Computed values

Within DFT (r2SCAN), In2AgNi3 [P-6m2] is found to have a cell volume per atom of 16.6 Å³/atom.